r2SCAN+rVV10 predicts that K$_3$TaI$_2$Cl$_6$ (#12) has an occupation n_3p per K atom of 6.0, a VBM-referenced center of mass of the occupied K 3p partial DOS of -12.86 eV, an occupation n_5d per Ta atom of 3.2, an occupation n_5p per I atom of 5.8, a VBM-referenced center of mass of the occupied I 5p partial DOS of -0.52 eV and an occupation n_3p per Cl atom of 5.4.

r2SCAN gives MgSiO$_3$ post-perovskite an occupation n_3p per Si atom of 0.9, a VBM-referenced center of mass of the occupied Si 3p partial DOS of -5.32 eV, an occupation n_2p per O atom of 5.2 and a VBM-referenced center of mass of the occupied O 2p partial DOS of -3.12 eV.

r2SCAN gives VPdCu (#129) an occupation n_3d per V atom of 3.9, a normalized first moment of the occupied V 3d projected density of states about E$_F$ of -1.94 eV, an occupation n_4d per Pd atom of 9.3, a normalized first moment of the occupied Pd 4d projected density of states about E$_F$ of -3.72 eV, an occupation n_3d per Cu atom of 9.8 and a normalized first moment of the occupied Cu 3d projected density of states about E$_F$ of -2.66 eV.

r2SCAN gives TiV$_2$Ga (#40) an occupation n_3d per Ti atom of 2.9, a normalized first moment of the occupied Ti 3d projected density of states about E$_F$ of -1.61 eV, an occupation n_3d per V atom of 3.9, a normalized first moment of the occupied V 3d projected density of states about E$_F$ of -1.50 eV, an occupation n_4s per Ga atom of 1.2 and a normalized first moment of the occupied Ga 4s projected density of states about E$_F$ of -7.16 eV.